Computed values

* In2S2Te (space group I41md): TPSS mean electron mass 0.25 electron masses
* ordered GeS0.5Se0.5 (space group No. 31): rVV10 (remark: doubtful) mean electron mass 0.32 electron masses
* Al2BN3 (space group No. 186): DFT (PBE) mean electron mass 0.50 electron masses
* ordered LiTa0.5Nb0.5O3 (space group No. 148), +2% strain applied along the [1-100] axis: SCAN (remark: doubtful) mean electron mass 0.64 electron masses
* Ge3SSeTe (space group No. 8), [010]–[001] shear strain: +4.5%: DFT (PBE) (remark: doubtful) mean electron mass 0.20 electron masses
* tetragonal BaO3Ti (space group No. 99): DFT (PBE) mean electron mass 0.66 electron masses [experiment: electron mass = 6.5 m_e]
* ordered Hf0.25Ti0.75O2 (space group No. 10), ε_biax = -0.5% in the (001) plane: DFT (PBEsol) (remark: doubtful) mean electron mass 0.86 electron masses
* K2LiS4V (space group No. 70): DFT (PBE) mean electron mass 1.71 electron masses
* ordered Ga2.5Al0.5NP2 (space group No. 8): DFT (PBEsol) (remark: doubtful: the gap is so narrow that the bands may be inverted) mean electron mass 0.12 electron masses
* GeSbSc3Se7 (space group No. 156): DFT (PBEsol) mean electron mass 0.91 electron masses
* CeO6Th2 (space group No. 71), -1.6% strain applied along the [001] axis: DFT (PBEsol) (remark: doubtful) mean electron mass 8.28 electron masses
* Ba2ZrTiO6 (space group P4/mmm), at 2 GPa: DFT (PBEsol) mean electron mass 0.67 electron masses
* NbReS6W, free-standing 2D crystal, under an in-plane biaxial strain of +2.4%: r2SCAN meta-GGA (remark: doubtful) mean electron mass 1.13 electron masses
* O6ThTi2 (space group No. 15): r2SCAN meta-GGA mean electron mass 3.02 electron masses
* ordered Ba0.5Sr0.5TiO3 (space group No. 123), [110]–[001] shear strain: +1.5%: DFT (PBEsol) (remark: doubtful: the result may have an error that comes from the set-up or the analysis) mean electron mass 0.56 electron masses
* ordered Hf0.75Ti0.25O2 (space group No. 115): DFT (PBE) mean electron mass 1.32 electron masses
* BO4V (space group No. 82): vdW-DF (remark: doubtful) mean electron mass 2.89 electron masses
* MgB2I8 (space group P-3m1): PBE+D3(BJ) mean electron mass 0.40 electron masses
* Al2HfO6Sr (space group No. 155): optB88-vdW mean electron mass 0.68 electron masses
* AsFeS (space group No. 14), +2% equibiaxial strain in (100), other strain components zero: DFT-LDA (remark: doubtful) mean electron mass 0.94 electron masses
* β-tridymite O2Si, ε_biax = +1.6% in the (10-10) plane: PBE+D3(BJ) mean electron mass 0.59 electron masses [experiment: O2Si (amorphous): electron mass = 0.5 m_e (film, tunnelling effective mass, thermally grown thin oxide, Fowler-Nordheim tunnelling)]
* Cd3Pb2S4Se (space group No. 44), ε_biax = -0.75% in the (001) plane: DFT (PBEsol) mean electron mass 1.21 electron masses
* H2MgO5Te (space group No. 15): DFT (PBEsol) mean electron mass 0.51 electron masses
* sulvanite Cu3NbS4 (space group No. 215): DFT (PBEsol) mean electron mass 1.20 electron masses
* CsO (space group No. 71), +1% strain applied along the [001] axis: DFT (PBE) mean electron mass 0.59 electron masses
* ilmenite-type ZnTiO3 (space group R-3): DFT-LDA (remark: doubtful) mean electron mass 3.24 electron masses
* rutile GeO2 (space group No. 136), -3% equibiaxial strain in (001), other strain components zero: RPBE mean electron mass 0.21 electron masses
* GaInO4Zn (space group No. 160), -2.4% strain applied along the [0001] axis: BLYP mean electron mass 0.17 electron masses [experiment: unstrained GaInO4Zn (amorphous): electron mass = 0.34 m_e]
* Mg8S4Se3Te (space group P3m1), +1.5% biaxial strain in the (0001) plane: DFT (PBE) mean electron mass 0.23 electron masses
* LiMnPO4 (space group Pnma), +3% uniaxial strain along [001]: PBEsol+U (remark: not the ground state) mean electron mass 0.47 electron masses
* Cl6K3Sc (space group No. 225): r2SCAN meta-GGA (remark: doubtful) mean electron mass 2.55 electron masses
* ordered Sn0.5Si0.5O2 (space group No. 46): r2SCAN meta-GGA mean electron mass 0.72 electron masses